{"compound": "GeC₂N₄", "space_group": "Pn3̄m, no. 224", "method": "SCAN+rVV10", "average volume per atom [A^3/atom]": 22.9}
{"compound": "MnFe₂Ge₃", "space_group": "Cmmm, no. 65", "method": "r²SCAN", "average volume per atom [A^3/atom]": 14.8}
{"compound": "MnFe₄Co₃", "space_group": "Pmm2, no. 25", "method": "MEAM (force field)", "average volume per atom [A^3/atom]": 11.6}
{"compound": "YGaCl₆", "space_group": "R3̄, no. 148", "method": "SevenNet-0 (machine-learned potential)", "average volume per atom [A^3/atom]": 26.2}